First-principles data

B3LYP gives InGaSeTe [R3m] (remark: doubtful: the step to a band edge, which was taken from another method's bands, may not hold here) a calculated band gap of 0.72 eV.
r2SCAN+rVV10 gives ordered GeSe0.5Te0.5 [Pmn2_1] (under +3.38% shear between [001] and [010]) a me* of 0.35 m0.
PBEsol predicts that BaY2FeO5 [Immm] has a density ρ of 6.202 g/cc, a mean distance to the closest neighbouring atom of 2.202 Å, a lattice parameter along the a axis of 3.681 Å, a unit-cell parameter b of 5.718 Å, a c of 11.47 Å and an avg. NN distance at the Fe site (2 neighbors) of 1.840 Å.
r2SCAN predicts that HfZr2N3 [Immm] ((100) biaxial strain, ε = +1%) has a lattice parameter along the a axis of 3.206 Å, a unit-cell parameter b of 4.608 Å, a c of 9.798 Å, a density ρ of 9.244 g/cc, a mean distance to the closest neighbouring atom of 2.273 Å and a shortest N–neighbor distance in the first coordination shell of 2.246 Å.
LDA gives theta-Al2O3 a calculated band gap of 4.77 eV. In the lab, it shows a band gap of 7.4 eV (θ).
vdW-DF-cx predicts that rhombohedral RbGeI3 [R3m] ((10-10) biaxial strain, ε = +1.5%) (remark: doubtful: the k-mesh, or the interpolation on it, may be too coarse) has a calculated band gap of 0.60 eV.
PBE predicts that Si [Pm-3m] (at 5 GPa) has a lattice parameter along the a axis of 2.493 Å, a density ρ of 3.011 g/cc, a mean distance to the closest neighbouring atom of 2.493 Å, a shortest Si–neighbor distance in the first coordination shell of 2.493 Å, a longest Si bond length in the first coordination shell of 2.493 Å and a ΔV/V0 of -4.299 %. In experiments on Si (diamond type, Fd-3m) at ambient pressure, the density is 2.33 g/cm³.
SevenNet-l3i5 (machine-learned potential) predicts that L12 Pt3Sn [Pm-3m] has a bulk modulus B of 195 GPa.
PBEsol predicts that Ni4N [Pm-3m] (+0.5% biaxial strain in the (110) plane) has a N(E) within ~0.2 eV of EF of 1.536 states/eV per atom, a spin polarisation near the Fermi level of -47.44 %, a largest single-site spin moment (m_max) of 0.664 μ_B, a ΔE vs. the undeformed cell of 0.343 meV/atom and a mean in-plane stress σ∥ (positive = tensile) of 1.477 GPa.
PBE predicts that CaCdZn10 [P6/mmm] (+3.6% uniaxial deformation along [11-20], cell otherwise fixed) has a N(E) within ~0.4 eV of EF of 0.374 states/eV per atom and a uniaxial stress σ (positive in tension) of 1.926 GPa.
PBEsol gives KHgAs3O6 [R3] a static εr of 12.9.
HSE06@PBE gives 3R-WS2 [R3m] (+2% uniaxial deformation along [0001], cell otherwise fixed) a calculated Eg^dir of 2.466 eV. Experimentally, unstrained WS2 (3R, R3m) has a smallest direct gap of 2.06 eV (77 K, A exciton transition energy, exciton binding not added).
r2SCAN predicts that AuCu3Sn4 [Pmma] has a lattice parameter along the a axis of 5.234 Å, a unit-cell parameter b of 4.175 Å, a c of 14.53 Å, a density ρ of 9.020 g/cc, a mean distance to the closest neighbouring atom of 2.655 Å and a shortest Au–neighbor distance in the first coordination shell of 2.617 Å.
PET-OMAD-S+D3(BJ) (machine-learned potential) predicts that InAlSb2 [P3m1] (remark: without LO-TO splitting) has an ω_max(Γ) of 308 cm-1.
r2SCAN gives BaSnHf2O6 [P4/mmm] (remark: doubtful: it includes the strain energy of another functional's geometry) a ΔEf of -3.18 eV per atom.
PBE0@PBE gives Al3P2As [P3m1] a calculated Eg^dir of 3.238 eV.
PBE predicts that Sr2CrVO6 [Fm-3m] has a magnetic moment of 0.27 μ_B/atom.
r2SCAN gives BaCaTi2O6 [Amm2] (under biaxial strain of -1.5% in the (001) plane, other dimensions fixed) a me* of 0.66 m0.
PBEsol predicts that Pb2SnTiO6 [P4mm] has a wavenumber of the lowest-lying optical phonon at the Brillouin zone centre (negative if imaginary) of 27.47 cm-1, an orientationally averaged electronic relative permittivity εr,∞ of 6.415, a long-wavelength refractive index n∞ averaged over polarisation directions of 2.533 and a birefringence (ne − no) of -0.085.
PBE+D3(BJ) gives ScBN2 [R3] a mh* (harmonic average over directions) of 1.807 m0.
r2SCAN gives BiPd [P2_1/c] a ΔEf of -0.26 eV per atom.
r2SCAN+rVV10 gives TaSi4C5 [P3m1] a N(E) within ~0.2 eV of EF of 0.256 states/eV per atom.
r2SCAN gives NbTiSi4 [C2/m] (-0.75% biaxial strain in the (001) plane) a lattice parameter along the a axis of 13.70 Å, a unit-cell parameter b of 3.503 Å, a c of 7.208 Å, a density ρ of 4.861 g/cc, a mean distance to the closest neighbouring atom of 2.488 Å and a shortest Si–neighbor distance in the first coordination shell of 2.348 Å.
PET-OMAD-S (machine-learned potential) gives a sheet of SnO (+2% in-plane biaxial strain) a ΔE vs. the undeformed cell of 6.745 meV/atom and an average in-plane stress (tensile positive) of 1.434 N/m.